Calculated properties

- F2(ads) on clean Al(111), coverage 0.91 per nm², reacted: split into 2 × F (on Al), 1 F-F bond opened: r²SCAN+rVV10 d_min(F_ads-Al_surf) 1.68 Å